Formula, Symmetry, System, Method, Remark, Surface energy γ [J/m^2]
YSn₄(101) surface, "I4/m, tetragonal", -, r²SCAN, -, 0.6
LaNbNi₂Si₂(0001) surface, "P-6m2, hexagonal", ISPIN = 1, r²SCAN, -, 1.5
YCu₂ScS₄(100) surface, "Pm, monoclinic", -, r²SCAN, may be polar, 0.5
ScTiFe₄Ge₂(211) surface, "P4/mmm, tetragonal", -, r²SCAN, -, 1.6
ordered Hf₀.₁₂₅Ti₀.₈₇₅N(100) surface, "Fm-3m, cubic", -, r²SCAN, -, 1.5
SmTc2Si2, I4/mmm, "(001) surface, another cut", r²SCAN, -, 1.7
Eu₃GaO(10-1) surface, "P2₁/m, monoclinic", -, r²SCAN, -, 0.6
Pt₂CuIn(111) surface, "P4/mmm, tetragonal", -, r²SCAN, -, 1.3
Be₃Rh₂I₁₂(10-12) surface, "P622, hexagonal", -, r²SCAN, may be polar, 0.1
Ti2Ru4SnSi, I41/amd, (110) surface, r²SCAN+rVV10, -, 2.7
Na3BaMo4O12, Im-3, (211) surface, r²SCAN, -, 1.3
low-temperature monoclinic BiPO₄(110) surface, -, -, r²SCAN, -, 0.5